DFT-r2SCAN predicts that a Zn atom (bonded to 4 O; 3.22 Å from the defect) at interstitial H (charge -1; as a hydroxyl; nearest metals Zn at 2.4 Å, In at 2.6 Å, In at 2.6 Å, In at 2.9 Å and Zn at 3.2 Å) in low-density amorphous InGaZnO4 (4.75 g/cm³) (remark: not checked against measurements; a learned potential made the glass; it may ionize in a larger cell; metals trap two of the electrons, and in HSE06 such forms are almost never as stable as charge +1; without the cell's charged background, about 0.2 eV higher per unit of positive charge; with the core hole its sign may differ) has an initial-state ΔBE(Zn 1s) vs. the Zn mean in the defect-free film of -0.48 eV and a change in the atom's initial-state Zn 1s binding energy on introducing the defect of -0.32 eV.